Task: estimate the TM result for N3 Sc1 W1(010) surface in P21/m, No. 11 (3.5 Å thick).
Answer: CBM depth below vacuum 2.9 eV

Q: What does DFT (PBEsol) give for a neutral Sc monovacancy (V_{Sc}) in Ag1 Sc1 Zn2 in Fm-3m, No. 225 (supercell of 32 atoms)?
A: The electronic density of states near the Fermi level (within about 0.4 eV) is 0.434 states/eV per atom.